Calculated properties

As measured, bulk AlN (zinc blende, F-43m) has a band gap of 5.34 eV (indirect). zinc-blende AlN (110) (10.8 Å thin film) was studied in HSE06@PBE, where its calculated band gap equals 3.88 eV.

Within SCAN, a neutral nickel monovacancy (VNi) in PdNi (No. 187) (cell size N_atoms = 36) is found to have a density of states within about 0.4 eV of the Fermi level of 0.800 states/eV per atom, a spin polarisation near the Fermi level of -60.23 %, a net spin moment of the cell of 21.69 μB and a largest spin moment on one atom of 1.172 μB.

A gallium dopant on a magnesium site (GaMg) in MgMnTe2 (No. 115) (1 in every 8 substituted) was studied in DFT-PBE (remark: doubtful), where its net spin moment of the cell equals 0.495 μB and its largest spin moment on one atom equals 4.152 μB.

A (010) film of KO3Cl (roughly 11 Å in thickness, outermost O sites occupied by Se) was studied in PBEsol+D3(BJ), where its electron affinity equals 3.58 eV.